DFT results

| Formula | Symmetry | System | Method | Result |
|---|---|---|---|---|
| tetragonal ordered Sn0.2Si0.8 | I-4m2 | biaxial ε∥ = -2%, (001) plane | r2SCAN | strain energy per atom 8.918 meV/atom; mean biaxial stress (tension positive) -3.231 GPa |
| rhombohedral PoSe2 | R-3m | uniaxial [1-100] strain of +3%, laterally clamped | r2SCAN+rVV10 | strain energy per atom 6.040 meV/atom; uniaxial stress (tension positive) 2.225 GPa |